DFT results

* TiHfAg₂O₅ in P-1: DFT-r2SCAN ΔEf -2.40 eV/atom